Computed values

BaSO4 [Cmcm] by r2SCAN+D4 (remark: doubtful) → harmonic average of the effective mass of holes over crystal directions 6.583 m₀
BaHgSe2 [Amm2, No. 38] by EV93 → harmonic average of the effective mass of holes over crystal directions 0.801 m₀
Zn5S2Se2Te [I-4m2, No. 119] by HSE06 (remark: doubtful) → harmonic average of the effective mass of holes over crystal directions 0.372 m₀
InFeF6 [P-1] by PBEsol (remark: doubtful) → harmonic average of the effective mass of holes over crystal directions 1.919 m₀
BeZn3S2Se2 [Pm] by PBEsol → harmonic average of the effective mass of holes over crystal directions 0.368 m₀, Voigt–Reuss–Hill shear modulus 34.81 GPa, VRH Young's modulus 90.12 GPa, Poisson's ratio νH in the Hill approximation 0.295, polycrystalline longitudinal sound velocity 5.111 km/s
LiTaRuGe [F-43m, No. 216] by SCAN → harmonic average of the effective mass of holes over crystal directions 0.563 m₀
SrSnS3 [R-3c, No. 167] by PBEsol+D3 → harmonic average of the effective mass of holes over crystal directions 0.350 m₀
Zn4SSe2Te [Cm, No. 8] by r2SCAN → harmonic average of the effective mass of holes over crystal directions 0.304 m₀